Computed values

Within DFT (r2SCAN), Sm3SbO7 (Cmcm, #63) is found to have an electron occupation of the 5d subshell per samarium atom of 1.2, a centroid of the occupied Sm 5d PDOS (E$_{VBM}$ = 0) of -2.39 eV, an electron occupation of the 5s subshell per antimony atom of 0.7, a centroid of the occupied Sb 5s PDOS (E$_{VBM}$ = 0) of -7.91 eV, an electron occupation of the 5p subshell per antimony atom of 1.1 and a centroid of the occupied Sb 5p PDOS (E$_{VBM}$ = 0) of -4.57 eV.
Within DFT (r2SCAN), YbPdGe2 (Immm) is found to have an electron occupation of the 5d subshell per ytterbium atom of 1.9, a centroid of the occupied Yb 5d PDOS (E$_F$ = 0) of -3.94 eV, an electron occupation of the 4f subshell per ytterbium atom of 13.7, a centroid of the occupied Yb 4f PDOS (E$_F$ = 0) of -0.30 eV, an electron occupation of the 4d subshell per palladium atom of 9.2 and a centroid of the occupied Pd 4d PDOS (E$_F$ = 0) of -3.97 eV.
C14H14Br4O5 (P-1) was studied in r2SCAN+rVV10, where its electron occupation of the 2p subshell per carbon atom equals 2.6, its centroid of the occupied C 2p PDOS (E$_{VBM}$ = 0) equals -5.20 eV, its electron occupation of the 1s subshell per hydrogen atom equals 0.5, its centroid of the occupied H 1s PDOS (E$_{VBM}$ = 0) equals -6.36 eV, its electron occupation of the 2p subshell per oxygen atom equals 4.7 and its centroid of the occupied O 2p PDOS (E$_{VBM}$ = 0) equals -4.90 eV.
Within DFT (r2SCAN), orthorhombic Co$_6$In$_5$Zn (No. 65) is found to have an electron occupation of the 5p subshell per indium atom of 2.5 and a centroid of the occupied In 5p PDOS (E$_F$ = 0) of -4.06 eV.
SrAgCrSe3 (P21/m) was studied in DFT (r2SCAN), where its electron occupation of the 4d subshell per silver atom equals 9.8, its centroid of the occupied Ag 4d PDOS (E$_{VBM}$ = 0) equals -4.39 eV, its electron occupation of the 3d subshell per chromium atom equals 4.7, its centroid of the occupied Cr 3d PDOS (E$_{VBM}$ = 0) equals -2.62 eV, its electron occupation of the 4p subshell per selenium atom equals 4.9 and its centroid of the occupied Se 4p PDOS (E$_{VBM}$ = 0) equals -3.02 eV.
monoclinic O$_2$Se$_2$SnSr$_2$ (No. 12) was studied in DFT (r2SCAN), where its electron occupation of the 5s subshell per tin atom equals 0.9, its centroid of the occupied Sn 5s PDOS (E$_{VBM}$ = 0) equals -6.62 eV, its electron occupation of the 5p subshell per tin atom equals 1.5, its centroid of the occupied Sn 5p PDOS (E$_{VBM}$ = 0) equals -4.37 eV, its electron occupation of the 2p subshell per oxygen atom equals 5.2 and its centroid of the occupied O 2p PDOS (E$_{VBM}$ = 0) equals -2.25 eV.
tetragonal AlGa$_4$Rh (No. 140) was studied in DFT (r2SCAN), where its electron occupation of the 3p subshell per aluminum atom equals 1.9 and its centroid of the occupied Al 3p PDOS (E$_F$ = 0) equals -4.48 eV.
monoclinic C$_2$H$_6$Br$_2$SSe (No. 14) was studied in r2SCAN+rVV10, where its electron occupation of the 2p subshell per carbon atom equals 3.3, its electron occupation of the 1s subshell per hydrogen atom equals 0.6, its centroid of the occupied H 1s PDOS (E$_{VBM}$ = 0) equals -5.54 eV, its electron occupation of the 4p subshell per selenium atom equals 3.8, its electron occupation of the 3p subshell per sulfur atom equals 3.7 and its electron occupation of the 4p subshell per bromine atom equals 5.4.
Within DFT (r2SCAN), tetragonal C$_3$Ni$_5$Tb$_2$ (No. 127) is found to have an electron occupation of the 5d subshell per terbium atom of 2.1, a centroid of the occupied Tb 5d PDOS (E$_F$ = 0) of -2.92 eV, an electron occupation of the 3d subshell per nickel atom of 8.7, a centroid of the occupied Ni 3d PDOS (E$_F$ = 0) of -2.23 eV, an electron occupation of the 2p subshell per carbon atom of 3.4 and a centroid of the occupied C 2p PDOS (E$_F$ = 0) of -5.46 eV.
Within r2SCAN+rVV10, TlInSnBr6 (P312) is found to have an electron occupation of the 6s subshell per thallium atom of 2.0, a centroid of the occupied Tl 6s PDOS (E$_{VBM}$ = 0) of -3.78 eV, an electron occupation of the 6p subshell per thallium atom of 0.8, an electron occupation of the 5s subshell per indium atom of 0.9, a centroid of the occupied In 5s PDOS (E$_{VBM}$ = 0) of -6.50 eV and an electron occupation of the 5p subshell per indium atom of 1.5.
hexagonal Bi$_2$GaSc$_6$ (No. 189) was studied in DFT (r2SCAN), where its electron occupation of the 3d subshell per scandium atom equals 1.9, its centroid of the occupied Sc 3d PDOS (E$_F$ = 0) equals -1.59 eV, its electron occupation of the 4s subshell per gallium atom equals 1.2, its centroid of the occupied Ga 4s PDOS (E$_F$ = 0) equals -6.73 eV, its electron occupation of the 4p subshell per gallium atom equals 3.0 and its centroid of the occupied Ga 4p PDOS (E$_F$ = 0) equals -1.98 eV.
monoclinic Se$_7$Sn$_4$U (No. 8) was studied in r2SCAN+rVV10, where its electron occupation of the 6d subshell per uranium atom equals 2.5, its electron occupation of the 5f subshell per uranium atom equals 2.9, its centroid of the occupied U 5f PDOS (E$_F$ = 0) equals -1.15 eV, its electron occupation of the 5s subshell per tin atom equals 1.7, its centroid of the occupied Sn 5s PDOS (E$_F$ = 0) equals -6.28 eV and its electron occupation of the 5p subshell per tin atom equals 1.8.
monoclinic Ba$_4$InPd (No. 15) was studied in DFT (r2SCAN), where its electron occupation of the 5p subshell per indium atom equals 3.5 and its centroid of the occupied In 5p PDOS (E$_F$ = 0) equals -0.77 eV.
tetragonal Br$_3$Fr$_2$O$_2$Rb$_5$ (No. 139) was studied in r2SCAN+rVV10, where its electron occupation of the 4p subshell per rubidium atom equals 6.0, its centroid of the occupied Rb 4p PDOS (E$_{VBM}$ = 0) equals -11.59 eV, its electron occupation of the 2p subshell per oxygen atom equals 5.5, its centroid of the occupied O 2p PDOS (E$_{VBM}$ = 0) equals -0.53 eV, its electron occupation of the 4p subshell per bromine atom equals 5.7 and its centroid of the occupied Br 4p PDOS (E$_{VBM}$ = 0) equals -3.96 eV.
monoclinic Ca$_3$Na$_2$O$_6$Pu (No. 12) was studied in r2SCAN+U, where its electron occupation of the 6d subshell per plutonium atom equals 1.5, its centroid of the occupied Pu 6d PDOS (E$_{VBM}$ = 0) equals -3.01 eV, its electron occupation of the 5f subshell per plutonium atom equals 4.8, its centroid of the occupied Pu 5f PDOS (E$_{VBM}$ = 0) equals -1.24 eV, its electron occupation of the 2p subshell per oxygen atom equals 5.2 and its centroid of the occupied O 2p PDOS (E$_{VBM}$ = 0) equals -2.23 eV.
Within r2SCAN+rVV10, Zn2Cd2CsAs3 (P4mm, #99) is found to have an electron occupation of the 4s subshell per arsenic atom of 1.8, a centroid of the occupied As 4s PDOS (E$_{VBM}$ = 0) of -10.67 eV, an electron occupation of the 4p subshell per arsenic atom of 4.6 and a centroid of the occupied As 4p PDOS (E$_{VBM}$ = 0) of -2.53 eV.
monoclinic CoKO$_4$Sn (No. 10) was studied in r2SCAN+U, where its electron occupation of the 3p subshell per potassium atom equals 6.0, its centroid of the occupied K 3p PDOS (E$_{VBM}$ = 0) equals -11.88 eV, its electron occupation of the 3d subshell per cobalt atom equals 7.2, its centroid of the occupied Co 3d PDOS (E$_{VBM}$ = 0) equals -1.61 eV, its electron occupation of the 5s subshell per tin atom equals 0.7 and its centroid of the occupied Sn 5s PDOS (E$_{VBM}$ = 0) equals -6.04 eV.
rhombohedral Bi$_2$LiO$_6$Tl (No. 146) was studied in DFT (r2SCAN), where its electron occupation of the 6p subshell per bismuth atom equals 1.2, its centroid of the occupied Bi 6p PDOS (E$_{VBM}$ = 0) equals -4.28 eV, its electron occupation of the 2p subshell per oxygen atom equals 5.0 and its centroid of the occupied O 2p PDOS (E$_{VBM}$ = 0) equals -2.75 eV.
Within r2SCAN+rVV10, La4N2Se3 (C2/m) is found to have an electron occupation of the 5d subshell per lanthanum atom of 1.7, a centroid of the occupied La 5d PDOS (E$_{VBM}$ = 0) of -2.09 eV, an electron occupation of the 4f subshell per lanthanum atom of 0.2, a centroid of the occupied La 4f PDOS (E$_{VBM}$ = 0) of -0.99 eV, an electron occupation of the 2p subshell per nitrogen atom of 3.8 and a centroid of the occupied N 2p PDOS (E$_{VBM}$ = 0) of -1.02 eV.
Within DFT (r2SCAN), Tc2CaBaO8 (No. 164) is found to have an electron occupation of the 5p subshell per barium atom of 5.9, a centroid of the occupied Ba 5p PDOS (E$_{VBM}$ = 0) of -13.22 eV, an electron occupation of the 4d subshell per technetium atom of 4.4, a centroid of the occupied Tc 4d PDOS (E$_{VBM}$ = 0) of -6.65 eV, an electron occupation of the 2p subshell per oxygen atom of 4.8 and a centroid of the occupied O 2p PDOS (E$_{VBM}$ = 0) of -4.87 eV.
Within DFT (r2SCAN), VCrAl (I4mm) is found to have an electron occupation of the 3d subshell per vanadium atom of 3.9, a centroid of the occupied V 3d PDOS (E$_{VBM}$ = 0) of -1.66 eV, an electron occupation of the 3d subshell per chromium atom of 5.2, a centroid of the occupied Cr 3d PDOS (E$_{VBM}$ = 0) of -1.96 eV, an electron occupation of the 3p subshell per aluminum atom of 2.4 and a centroid of the occupied Al 3p PDOS (E$_{VBM}$ = 0) of -3.15 eV.
Within DFT (r2SCAN), rhombohedral B$_2$BiCaO$_6$ (No. 148) is found to have an electron occupation of the 2p subshell per oxygen atom of 5.0 and a centroid of the occupied O 2p PDOS (E$_{VBM}$ = 0) of -3.56 eV.
TaPt12Sn3 (P4/mmm) was studied in DFT (r2SCAN), where its electron occupation of the 5d subshell per tantalum atom equals 3.7, its centroid of the occupied Ta 5d PDOS (E$_F$ = 0) equals -4.74 eV, its electron occupation of the 5d subshell per platinum atom equals 9.0, its centroid of the occupied Pt 5d PDOS (E$_F$ = 0) equals -3.96 eV, its electron occupation of the 5s subshell per tin atom equals 1.4 and its centroid of the occupied Sn 5s PDOS (E$_F$ = 0) equals -8.73 eV.
La2PdAl7 (I41md) was studied in DFT (r2SCAN), where its electron occupation of the 5d subshell per lanthanum atom equals 2.3, its centroid of the occupied La 5d PDOS (E$_F$ = 0) equals -2.29 eV, its electron occupation of the 4f subshell per lanthanum atom equals 0.1, its centroid of the occupied La 4f PDOS (E$_F$ = 0) equals -1.77 eV, its electron occupation of the 4d subshell per palladium atom equals 9.3 and its centroid of the occupied Pd 4d PDOS (E$_F$ = 0) equals -4.05 eV.